Calculations on rhombohedral La5Te4I (R-3m, No. 166) with r2SCAN+rVV10 yield a shear modulus of 21 GPa and a Young's modulus of 56 GPa.
Calculations on CdGa2SnP4 (I-42m) with HSEsol yield a magnetic moment of 0.0 μ_B/atom.
Calculations on a (010)-oriented surface of orthorhombic PbNi2Tm2 (Cmmm, No. 65) with RPA, on RPBE's structures yield a RPA adsorption energy of CO of -1.72 eV.
With r²SCAN, we obtain for TiNb4C4 (C2/m) a compression modulus of 244 GPa.
Calculations on monoclinic ordered Cd0.125Zn0.875O (Cm, No. 8) with HSE yield a V/N of 12 Å3/atom.
With r2SCAN+rVV10, we obtain for a neutral Te vacancy in LiGeTe2 (P-1) a change in net spin moment caused by a single vacancy of 0.00 μB.
With HSE, we obtain for stannite CdCu2SiTe4 a theoretical smallest valence-to-conduction band separation at the same k-point of 1.32 eV, a theoretical band gap with SOC of 1.10 eV, a crystal density of 5.72 g/cc and an energy above the lowest-energy combination of other phases of -12 meV/atom. Experiment gives it a density of 5.86 g/cm³ (stannite, 300 K, X-ray).
Calculations on Ti2VPd (P4/mmm) with r²SCAN yield a shear modulus of 53 GPa and a Young's modulus of 141 GPa.
Calculations on a (31-3)-oriented surface of monoclinic ordered Mg0.25Zn0.75O (Cm, No. 8) with r²SCAN yield a surface energy σ of 1.3 J/m2.
Calculations on a (102)-oriented surface of tetragonal ordered Cd0.5Zn0.5S (I-42d, No. 122) with r²SCAN yield a surface energy σ of 0.5 J/m2.
Calculations on monoclinic VSc2C2 (C2/c, No. 15) with r²SCAN yield a formation energy per atom of -0.6 eV/atom.
Calculations on 2H AlCu3 martensite with r²SCAN yield a formation energy of the most stable exchange antisite pair of 0.52 eV.
Calculations on trigonal ScY2N3 (P-3m1, No. 164) with DD-RSH-CAM with spin-orbit coupling yield a theoretical E_g^dir − E_g (DD-RSH-CAM) of 0.62 eV.
Calculations on the (110) surface of TbNi2Sb2 (P4/nmm) (no spin) with r²SCAN yield a surface energy σ of 0.9 J/m2.
Calculations on tetragonal Pt6MnW (P4/mmm, No. 123) with r²SCAN yield a shear modulus of 103 GPa and a Young's modulus of 272 GPa.
Calculations on a (100)-oriented surface of monoclinic CrNiTe2 (P21/c, No. 14) with r2SCAN+rVV10 yield a surface energy σ of 0.2 J/m2.